gaseous AgH⁻, doublet, anion of: silver monohydride | ωB97X-D3(BJ) | Ag–H separation 1.713 Å